clean (100) face of silicon with p(2×2)-ordered buckled dimers, band of the C-C stretch of CH3 bonded to C (mixed with the rock of CH3 bonded to C; the highest in wavenumber of 3 such; 3 modes per cell) at the reacting site after the step Hf(NEtMe)4 → Hf(NEtMe)3* + NEtMe*, supercell cross-section 1.2 nm²
functional: DFT-PBEsol
remark: not checked against measurements; the product may have lower forms; rough, from few k-points
IR band intensity per simulation cell (sum over both field directions parallel to the surface): 14 km/mol